Computed values

We ran HSE06 on Ar₄CsKTe (P6̄m2) and found that its calculated smallest direct band-gap energy Eg,dir is 2.50 eV.

We ran HSE06, on r2SCAN+rVV10's cells on half-Heusler AlLiSi and found that its ΔEg (HSE06) at 1% in-plane tensile strain is -91 meV.

We ran PBE on LaPt5 (P6/mmm) and found that its E_f is -0.76 eV per atom.

When Mn₂CoHF₅ (P2/m) is calculated with r2SCAN+U, the calculated density is 4.00 g/cm³ and the energy relative to competing phases is 186 meV/atom.